DFT results

When a (100)-oriented MgLaZn2In surface [I-4m2] (8.8 Å thin film) is calculated with r2SCAN+D4+SOC (remark: doubtful), the density of states within about 0.2 eV of the Fermi energy is 0.569 states/eV per atom.